the gas-phase dissociative ionization e⁻ + Mo(cod) → Mo + cod⁺ + 2 e⁻, cod: 1,5-cyclooctadiene by B2GP-PLYP-D3(BJ)//ωB97X-D3(BJ) (remark: not checked against measurements) → thermochemical threshold energy at 0 K 10.55 eV
NH$_{2}$NH adsorbed on the Mo(110) surface by r²SCAN+rVV10//rev-vdW-DF2 (remark: the same calculation in rev-vdW-DF2 missed its lab check) → formation energy (against NH3(g) and H2(g)) -0.35 eV
the aqueous cleavage of the Si-C bond of SiF3-CH3 (a cluster model of a low-k organosilicate) by F⁻, no further explicit waters, etchant at 1 mol/L, associative path by B3LYP-D4/C-PCM (remark: this method missed its lab check; rough, as its top isn't a saddle; B3LYP-D4 and ωB97M-V disagree, so the saddle may be misplaced; with so few waters the separated reactants lie too high, so the etchant seems too reactive) → Gibbs energy rise at 25 °C (between the two points that set ωB97M-V's barrier) 294.6 kJ/mol
(001)-oriented surface of P21/c monoclinic ZrO$_{2}$, with water at a chemical potential of -1.5 eV from a free molecule's energy at 0 K, lowest termination found by r²SCAN+rVV10 (remark: not checked against measurements) → water coverage 3.7 H2O per nm²
wet-chemical oxidation by aqueous HO$_{2}$⁻ of the Si-H bond in SiF$_{3}$-H, with 3 extra water molecules treated explicitly, 1 mol L⁻¹ etchant, oxidation via a multistep mechanism by PBE0-D3(BJ)/SMD//B3LYP-D4 (remark: this method missed its lab check; the change with temperature is unreliable) → log10 of the Eyring rate per bond in s⁻¹ (80 °C, 1 mol/L of etchant) 3.5
zinc-blende carborundum, $\mathrm{B_{C}}$, 1E20 defects/cc, defect charge -1, free-carrier scattering off by PBEsol (partly with r²SCAN force constants) + T-matrix and Boltzmann transport (remark: the same calculation in r2SCAN missed its lab check on dopants that give free carriers; the defect's scattering is probably a little low; the change in the bonds probably reaches beyond the atoms calculated) → lattice thermal conductivity at 300 K (free paths limited by boundaries to 20 nm) 35.8 W/(m K), lattice thermal conductivity at 300 K (free paths limited by boundaries to 100 nm) 102 W/(m K), lattice thermal conductivity at 300 K (free paths limited by boundaries to 1000 nm) 239 W/(m K)
amorphous Si3N4 with 4.3 NH2 and 4.3 NH per nm², reaction Mo(CO)6 → MoC6O6(NH2)* (in which the surface's Si-N bond parts, with what it took from the surface in brackets) at a full inhibitor layer of 1,2,4-triazole (bound by triazole + NH2* → C2H2N3* + NH3; 3.4 per nm²), less one molecule per cell,, 1.16 nm² cell by r²SCAN+rVV10 (remark: not checked against measurements; its edge-sharing tetrahedra may be unusually reactive; one patch of a glass that a learned potential made; the slab has a lower form) → transition-state energy (relative to the separated reactants) 1.33 eV, activation barrier (from the adsorbed state) 2.05 eV, shift of the transition-state energy by the inhibitor (inhibited less uninhibited surface, each at its best site) 0.33 eV, reaction energy (from the separated reactants to the adsorbed products) -0.42 eV
C on Si's site near the interface of nitrided SiO2 on the polar faces of 4H-SiC, 5.8 Å into the 4H-SiC from interface 1, the Si face, (0001), of 4H-SiC against nitrided SiO2, at a site bonded to 4 C by HSE06 (remark: one site in one model; one charge is only metastable; this method missed its lab check; includes rebonding) → mass-weighted displacement ΔQ between the charge states (0/-2) 4.5 amu^½ Å
zinc-blende gallium(III) phosphide, vanadium-on-gallium substitution, neutral charge state, spin magnetic moment 2 μ$_{B}$ by r²SCAN → on-site force constant of V (in any direction) 13.3 eV/Å²
gaseous AlH2(OtBu) by PBE0-D3(BJ) → dipole moment 1.14 D, HOMO energy -7.82 eV, computed HOMO-LUMO gap 6.83 eV, zero-point energy 365.5 kJ/mol, standard entropy at 298 K 374 J/(mol K), harmonic wavenumber of the strongest infrared band 780 cm-1
WSi2 (space group I4/mmm), Pt migration by the vacancy mechanism, on Si's site, paired with a vacancy of Si by PBEsol on r²SCAN geometries (remark: not checked against measurements; activation energies built on it missed their lab check) → migration barrier (within the (001) plane) 0.59 eV, upper bound on the migration barrier (in all three dimensions) 2.60 eV, top of the highest hop in which the guest moves (above the lowest guest-vacancy pair) 0.33 eV
clean Cu(111), reaction Ru(tmm)(CO)3 → Ru(tmm)(CO)2* + CO* (Ru(tmm)(CO)3 = tricarbonyl(trimethylenemethane)ruthenium) at a full inhibitor layer of 1-octanethiol (bound by OctSH → C8H17S* + ½ H2; 6.1 per nm²), lateral cell area 1.48 nm², under 10 Pa of gas by transition-state theory on r²SCAN+rVV10 (remark: not checked against measurements; a surface atom is drawn up, over an unknown barrier; an inhibitor lifts off the surface, over an unknown barrier; from a constrained structure, not a true saddle; includes a rearrangement of the surface; the inhibitors move aside, over an unknown barrier; with estimated vibrations) → Arrhenius activation energy of the reaction from the adsorbed state (250 °C) 5.56 eV, log10 of the prefactor of the reaction from the adsorbed state in s⁻¹ (250 °C) 13.0, log10 of the rate constant of the reaction from the adsorbed state in s⁻¹ (250 °C) -40.6, log10 of the reaction probability per collision (250 °C) -56.2
In-Ga-Zn oxide (amorphous, 1:4:1 metal atomic ratio), O atom (bonded to 1 In and 2 Ga; to 1 In and 3 Ga without the defect; 3.29 Å from the defect) at interstitial H (charge +1; as a hydroxyl; nearest metals Ga at 2.4 Å, Ga at 2.5 Å, Ga at 2.6 Å, Ga at 2.6 Å and In at 2.7 Å) by r²SCAN (remark: not checked against measurements; a learned potential made the glass; without the cell's charged background, about 0.2 eV higher per unit of positive charge; with the core hole its sign may differ) → initial-state O 1s binding-energy shift (relative to its element's mean in the defect-free film) 0.57 eV, initial-state O 1s binding-energy shift (relative to the same atom without the defect) 0.07 eV
reaction Ru(CH2CHCHCH2)(PhEt)* → Ru(CH2CHCCH2)(PhEt)* + H* on Ru(10-15), PhEt: ethylbenzene by optB88-vdW//rev-vdW-DF2 (remark: the same calculation in rev-vdW-DF2 missed its lab check) → activation barrier from the adsorbed reactant 0.78 eV, energy of the transition state relative to the gas-phase reactant -3.67 eV
aqueous conversion of [SbF4(H2O)]⁻ (distorted square pyramidal, singlet) to [SbF4]⁻ (seesaw, singlet), H₂O(l) used to balance the equation by PBE0-D3(BJ)/SMD//B3LYP-D4 with no outer waters (remark: not checked against measurements) → standard Gibbs energy change at 25 °C -16.1 kJ/mol
gaseous Mo(MeCp)(CO)(NO), name: carbonyl(methylcyclopentadienyl)(nitrosyl)molybdenum by r²SCAN-D4//ωB97X-D3(BJ) (remark: not checked against measurements; the double hybrid and the other functionals disagree) → vertical ionization energy 7.06 eV, adiabatic ionization energy 7.00 eV